harmonic phonons in HSE06 (as a correction to r2SCAN's) predicts that GeO2 in I41/amd, No. 141 (element: Ge) has a root-mean-square displacement of Ge along one axis at 0 K by HSE06 of 0.032 Å and a root-mean-square displacement of Ge along one axis at 298 K by HSE06 of 0.053 Å.